Simulation summary

Within HSE06 (CP2K, on relaxed structures, arrangements: 3, test path: True), the Si⁰→Si³⁺→O jump of hydrogen in Si(001)/SiO₂ interface model B (entry 54: Si-Si distance 2.34 Å, Si-O-Si angle 153°) is found to have a migration barrier of 1.22 eV.
O/Ru(1 ML)/Ir(111) (ε = +8%) was studied in RPA (VASP), where its O adsorption energy at 1/4 ML equals -3.00 eV and its O adsorption energy from 1/4 to 1/2 ML equals -2.45 eV.
Within HSE06 (VASP, on a learned potential's structure, mesh: 2), the O jump via O-Si(IV)-O in model B of amorphous SiO₂ (around site 32, Si-O-Si bond angles 129° and 137°) is found to have an energy change in the hop of 0.140 eV.
oxygen on a monolayer of Th on Ce on Th(111) was studied in r²SCAN (our DFT code, four layers), where its O adsorption energy at 1/4 ML equals -5.51 eV and its upright O vibration at 1/4 ML equals 354 cm⁻¹.
adsorbed oxygen on a single-layer W skin on Os(0001) was studied in the mean of r²SCAN and BEEF-vdW, where its O adsorption energy at 1/4 ML equals -4.19 eV, its O adsorption energy from 1/4 to 1/2 ML equals -4.27 eV, its O adsorption energy from 1/2 to 1 ML equals -3.83 eV, its change in work function at 1/4 ML equals -0.24 eV, its upright O vibration at 1/4 ML equals 544 cm⁻¹ and its energy of swapping the top two layers under oxygen equals 0.63 eV/atom.
the B-for-Si substitution at plane 3, site 2 (4-fold coordinated by Si) in a-Ti₀.₅₀Si₀.₅₀-on-Si contact sample 22 was studied in r2SCAN, where its volume added by the dopant equals -10.3 Å³, its energy left once the dopant is taken out equals 0.0010 eV and its volume change left once the dopant is taken out, in size equals 0.016 Å³.
the Ga-for-Si substitution at plane 2, site 3 (4-fold coordinated by Si) in a-Ni₀.₅₀Si₀.₅₀-on-Si contact sample 4 was studied in HSE06 + spin-orbit coupling, where its segregation energy from the bulk equals -0.39 eV and its shift of the electron barrier equals 0.264 eV.
adsorbed oxygen on a single-layer Re skin on W(110) was studied in r²SCAN (our DFT code, four layers), where its O adsorption energy at 1/4 ML equals -3.62 eV.
H₃C–SiH₃ bond insertion by CF(OH) was studied in MP2 (PySCF), where its singlet-triplet gap of the attacker equals 230.57 kJ/mol.
Within the mean of r²SCAN and BEEF-vdW, oxygen on W(110) is found to have a O adsorption energy at 1/4 ML of -4.15 eV, a O adsorption energy from 1/4 to 1/2 ML of -4.08 eV, a O adsorption energy from 1/2 to 1 ML of -3.57 eV, a change in work function at 1/4 ML of -0.03 eV, a upright O vibration at 1/4 ML of 506 cm⁻¹ and an energy of swapping the top two layers under oxygen of 0.00 eV/atom.
a Σ9(114) grain boundary in W with O at interstitial site 1 was studied in r²SCAN (our DFT code, on a learned potential's structure, coarse mesh), where its segregation energy per defect equals -2.23 eV and its boundary energy equals 0.96 J/m².
O-covered Pd(111) prepared by dosing 100 L of O₂ at 300 K was studied in kinetic Monte Carlo on r²SCAN (VASP), where its oxygen coverage equals 0.21 ML.
the Mo Σ9(114) grain boundary was studied in r2SCAN, where its boundary energy equals 2.11 J/m², its excess volume equals 0.292 Å and its specific resistance equals 0.866 fΩ m².
Within RPA (VASP), oxygen on a monolayer of Tc on Pd(111) at +2% strain is found to have a O adsorption energy at 1/4 ML of -3.76 eV.
O/W(1 ML)/Ru(0001) (ε = +1%) was studied in RPA (VASP, free layers: 2, k points: 12, layers: 4), where its O adsorption energy at 1/4 ML equals -4.30 eV.
Within the mean of r²SCAN and BEEF-vdW, O adsorbed on monolayer Al on Os/Ir(111) under +1% strain is found to have a O adsorption energy at 1/4 ML of -4.85 eV, a O adsorption energy from 1/4 to 1/2 ML of -4.82 eV, a O adsorption energy from 1/2 to 1 ML of -5.02 eV, a change in work function at 1/4 ML of 0.24 eV, a upright O vibration at 1/4 ML of 477 cm⁻¹ and an energy of swapping the top two layers under oxygen of 0.94 eV/atom.
a-Ti₀.₅₀(Si,Ge)0.50/Si₀.₅Ge₀.₅ interface model 10 with Ga_Ge in plane 3 (site 3, first shell of 2 Ge and 2 Si) was studied in a tunnelling model on HSE06 + spin-orbit coupling, where its log10 of the contact resistivity in Ω cm² equals -9.03.
Al for Si in plane 2 (site 3, with 1 Ti and 4 Si as neighbours) at a contact of amorphous Ti0.50Si0.50 on Si, sample 7 was studied in r2SCAN, where its volume added by the dopant equals 0.803 Å³, its energy left once the dopant is taken out equals 0.00078 eV and its volume change left once the dopant is taken out, in size equals 0.10 Å³.
Within r2SCAN, a Σ3 twist (110) grain boundary in Cu with C in hole 2 is found to have a segregation energy per defect of -0.55 eV, a boundary energy of 0.49 J/m², an excess volume of 0.372 Å and a specific resistance of 0.519 fΩ m².
Within HSE06 (VASP, on relaxed structures, arrangements: 3), As hopping along O-Si⁴⁺-S(for O) at a Si(110)/SiO2 interface, model B (around 20: Si-O-Si 138° and 142°) at -5.0% strain is found to have a formation energy relative to the atom in crystalline Si of 3.12 eV.
a Σ13(320) Cu grain boundary with S at interstitial site 1 and S substituted at the loose site was studied in r2SCAN, where its segregation energy per defect equals -1.10 eV and its excess volume equals 1.84 Å.
the second form of the Σ = 27 (115) CSL boundary in iridium with H occupying the compact Ir site was studied in HSE06 (our DFT code, on a learned potential's structure, mesh ang: 32), where its segregation energy per defect equals -0.49 eV and its boundary energy equals 1.69 J/m².
the rhodium Σ19(331) boundary with S incorporated interstitially at position no. 1 was studied in PET-MAD (a learned potential), where its segregation energy per defect equals -1.56 eV, its boundary energy equals -0.38 J/m² and its excess volume equals 0.740 Å.
As substituting for Si on the film side of the interface between Si and amorphous Ti₀.₆₂Si₀.₃₈ (sample 1, site 8, coordinated by 6 Ti and 2 Si) was studied in r²SCAN (our DFT code, unrelaxed, k points: 2), where its segregation energy from the bulk equals -0.63 eV and its shift of the electron barrier equals -0.05 eV.
Within r2SCAN, a Σ11(113) GB in Cu with two O interstitials (sites 1 and 2) is found to have a segregation energy per defect of -0.82 eV, a boundary energy of -2.12 J/m², an excess volume of 1.75 Å and a specific resistance of 1.437 fΩ m².
S migrating along Si²⁺–O–Si³⁺ at the Si(110)/SiO₂ interface (model C, across site 28, Si–O–Si angle of 144°) was studied in r²SCAN (VASP, relaxed, arrangements: 3), where its formation energy relative to the atom in crystalline Si equals 0.5 eV.
Within HSE06 (VASP, on relaxed structures, mesh: 1, relaxer: hse06), the elementary Si diffusion step via B-Si(2+)-O in Si(110)/SiO₂ interface structure D with substitutional B at the Si(0) position (entry 25, 2.35 Å Si-Si bond, 134° Si-O-Si angle) is found to have an energy change in the hop of 1.45 eV.
Within r2SCAN, a substitutional gallium impurity at the amorphous-Ti₀.₅₀Si₀.₅₀-on-Si contact (sample 6, atomic plane 1, Si site 3, first shell of 4 Ti and 2 Si) is found to have a volume added by the dopant of 4.47 Å³, an energy left once the dopant is taken out of 0.00050 eV and a volume change left once the dopant is taken out, in size of 0.18 Å³.
Within HSE06 (our DFT code, unrelaxed), the Sb-doped a-Ti₀.₅₀(Si,Ge)0.50/Si₀.₅Ge₀.₅ contact stack (wide sample 4, dopant occupying Ge site 6 in the film, next to 5 Ti, 1 Ge and 1 Si) is found to have a segregation energy from the bulk of -1.26 eV and a shift of the electron barrier of -0.009 eV.
Within the mean of r²SCAN and BEEF-vdW, atomic oxygen on the Cu–Cu–Co(0001) surface strained by +7% is found to have a O adsorption energy at 1/4 ML of -1.80 eV, a O adsorption energy from 1/4 to 1/2 ML of -0.6 eV, a O adsorption energy from 1/2 to 1 ML of 0.86 eV and an energy of swapping the top two layers under oxygen of 0.00 eV/atom.
P substituting for Ge in an amorphous Ti₀.₅₀(Si,Ge)0.50 contact film on Si₀.₅Ge₀.₅ (sample 10, site 11, 6 Ti and 2 Si neighbors) was studied in r²SCAN (our DFT code, on VASP's structure), where its segregation energy from the bulk equals -1.47 eV and its shift of the electron barrier equals -0.012 eV.
Within CCSD(T) at the basis limit, H₃C–SiH₃ bond insertion by SiH(OH) is found to have an insertion barrier of 89.51 kJ/mol, a reaction energy of -175.28 kJ/mol and a singlet-triplet gap of the attacker of 169.08 kJ/mol.